First-principles data

B₄P₃N (Imm2, No. 44); GFN1-xTB (tight binding) (remark: doubtful: the cell and its end members may not have kept one structure); energy of mixing from BN and BP in the Fmm2 structure: 135.1 meV/atom
B₄PN₃ (Imm2, No. 44); LDA (remark: doubtful: the cell and its end members may not have kept one structure); energy of mixing from BN and BP in the Fmm2 structure: 295.5 meV/atom